Computed values

## amorphous SiO2 with 1.4 free OH per nm², etch step (*O)2SiF2 + H2O(g) → (*O)SiF2(OH) + *OH (H2O breaking the Si-O back bond; once the site has reacted with 1 HF), at the Si that starts bonded to F at 1.58, F at 1.58, O at 1.59 and O at 1.61 Å, whose 1.61 Å bond breaks, 1.45 nm² cell
transition-state theory on HSE06-D3(BJ)//r²SCAN+rVV10 with a ωB97M-V cluster correction results
remark: r2SCAN+rVV10 missed its lab check on barriers; one patch of a glass that a learned potential made; one site of one small amorphous model; the surface is metastable, as it has a lower form
log₁₀ of the barrier-crossing rate (s⁻¹ per free site) from the gas phase at 25 °C and 1 Torr: -12.3
log₁₀ of the barrier-crossing rate (s⁻¹ per free site) from the gas phase at 250 °C and 1 Torr: -6.3
log₁₀ of the barrier-crossing rate (s⁻¹ per free site) from the gas phase at 600 °C and 1 Torr: -3.0
common logarithm of the rate coefficient in s⁻¹ for crossing the barrier from the adsorbed state at 25 °C: -8.7
common logarithm of the rate coefficient in s⁻¹ for crossing the barrier from the adsorbed state at 250 °C: 0.2
common logarithm of the rate coefficient in s⁻¹ for crossing the barrier from the adsorbed state at 600 °C: 4.9

## Ge(100)-(2×1), with one Br on each dimer atom, etch step (*Ge)2(*GeBr)GeBr + MeOH(g) → (*Ge)2(*GeBr)Ge(OCH3) + HBr(g) (MeOH replacing Br), 1.28 nm² cell
transition-state theory on r²SCAN+rVV10 results
remark: this method missed its lab check on barriers; the saddle may be that of another motion
log₁₀ of the barrier-crossing rate (s⁻¹ per free site) from the gas phase at 25 °C and 1 Torr: -11.1
log₁₀ of the barrier-crossing rate (s⁻¹ per free site) from the gas phase at 250 °C and 1 Torr: -6.0
log₁₀ of the barrier-crossing rate (s⁻¹ per free site) from the gas phase at 600 °C and 1 Torr: -3.1
common logarithm of the rate coefficient in s⁻¹ for crossing the barrier from the adsorbed state at 25 °C: -5.0
common logarithm of the rate coefficient in s⁻¹ for crossing the barrier from the adsorbed state at 250 °C: 1.3